Computed values

Compound & Space group & System & Theory & Distance between Ag and its nearest neighbor N in the -2 charge state [Å] & Ag dopant offset from the lattice site at q = -2 [Å] \\
\hline
monoclinic GaAl7N8 & Cm, no. 8 & point defect Ag_Ga, alloy with an ordered atomic arrangement & DFT-HSE06 & 2.21 & 0.10 \\